{"formula": "bare MgO(100)", "case": "one impact of a neutral 50 eV Ar atom, incident along the normal, on a line that passes 1.09 Å from O at the top and 1.11 Å from Mg at the top, slab at 0 K", "xc": "r2SCAN molecular dynamics", "remark": "the total energy wasn't well conserved; one trajectory, not a mean", "final kinetic energy of the remaining atoms after 385 fs [eV]": 12.62, "final ΔE_pot (t = 385 fs) [eV]": 11.85, "total energy absorbed by the damping that represents the bulk at the final time of 385 fs [eV]": 18.93}